Computed values

Formula	Space group	Case	Functional	Remark	Result
monoclinic Ca2AgGaN	P2_1/m	(010)-oriented surface, 5.4-Å-thick slab	GGA-PBEsol	-	N(E) within ~0.2 eV of EF 0.442 states/eV per atom
InBi	Pmmn	(010) surface, 16.9 Å film	vdW-DF-cx	-	N(E) within ~0.2 eV of EF 0.473 states/eV per atom
Mn2Ga2Si	-	(0001) film, about 10 Å thick (on the ordered crystal's own axes)	vdW-DF-cx	-	N(E) within ~0.2 eV of EF 0.580 states/eV per atom; spin polarization near the Fermi level 8.16 %; maximum spin magnetic moment on a single atom 2.723 Bohr magnetons
Y2C electride	R-3m	(10-11)-oriented surface, 9.1-Å-thick slab	MS-B86bl	-	N(E) within ~0.2 eV of EF 1.003 states/eV per atom
orthorhombic Ta11W	Cmmm	(010)-oriented surface, 6.9-Å-thick slab	r2SCAN+SOC	-	N(E) within ~0.2 eV of EF 1.267 states/eV per atom
cubic MgPtCuIn	F-43m	(110)-oriented surface, 11.2-Å-thick slab	DFT-LDA	-	N(E) within ~0.2 eV of EF 0.364 states/eV per atom
La2PtPd	-	(11-20) surface slab, slab thickness ca. 8 Å, Miller indices {110} in the underlying cubic lattice, Gd substitution at the outermost La positions	r²SCAN	doubtful	N(E) within ~0.2 eV of EF 0.618 states/eV per atom
WP4	C2/c	(001) surface, 10.9 Å film	HSE	-	N(E) within ~0.2 eV of EF 0.216 states/eV per atom